First-principles data

[HSE06+D3] rhombohedral S16 Te7 W1 (space group R-3m): net magnetization = 0.08 μB/atom
[the study of a defect in DD-RSH-CAM (with r2SCAN's lattice and size correction)] orthorhombic As1 Mg1 P1 Si1 (space group I212121), Cl interstitial defect (Cl_i): donor level below the CBM (DD-RSH-CAM) = 0.65 eV, DD-RSH-CAM acceptor transition level of the defect relative to the valence band maximum = 1.38 eV, min(E_T − E_V, E_C − E_T) for the deepest defect level in DD-RSH-CAM = 0.65 eV